- In2Rb2PoTe [#2]: PET-MAD-S 1.6 (machine-learned potential) ΔH_f -0.8 eV atom⁻¹
- Zn2Ge2SbP3 [#5]: rSCAN (remark: doubtful: it includes the strain energy of another functional's geometry) ΔH_f -0.2 eV atom⁻¹
- Zn6CuHf2 [#164]: r2SCAN ΔH_f -0.2 eV atom⁻¹
- VSr3PO8 [#160]: LAK (remark: doubtful: it includes the strain energy of another functional's geometry) ΔH_f -3.2 eV atom⁻¹
- NiS6F2 [#2]: HSE06 (remark: doubtful: it includes the strain energy of another functional's geometry) ΔH_f -0.5 eV atom⁻¹
- Hf3ZrCN2 [R3m]: r2SCAN+SOC (remark: doubtful: it includes the strain energy of another functional's geometry) ΔH_f -1.4 eV atom⁻¹
- AgMo6 [#69]: AM05 (remark: doubtful: it includes the strain energy of another functional's geometry) ΔH_f 0.1 eV atom⁻¹
- Zn3CdSe3Te [#156]: r2SCAN ΔH_f -0.7 eV atom⁻¹
- ReNbS2Te2 [#44]: r2SCAN (remark: doubtful: it includes the strain energy of another functional's geometry) ΔH_f -0.7 eV atom⁻¹
- InGa5Te3Se3 [Cm]: rVV10 ΔH_f -0.4 eV atom⁻¹
- AlSr [#194]: OFR2 (remark: doubtful: it includes the strain energy of another functional's geometry) ΔH_f -0.2 eV atom⁻¹
- AsSBr [#11], two-dimensional (2D) nanosheet, 1-layer slab: r2SCAN+D3(BJ)-ATM ΔH_f -0.4 eV atom⁻¹
- W2TaZrC4 [#11]: BEEF-vdW (remark: doubtful: it includes the strain energy of another functional's geometry) ΔH_f -0.3 eV atom⁻¹
- IrRh4 [R-3m]: HSE06 (remark: doubtful: it includes the strain energy of another functional's geometry) ΔH_f 0.0 eV atom⁻¹
- SnTa3 [#223]: r2SCAN ΔH_f -0.1 eV atom⁻¹
- ZrRb2Br6 [#225]: r2SCAN ΔH_f -2.0 eV atom⁻¹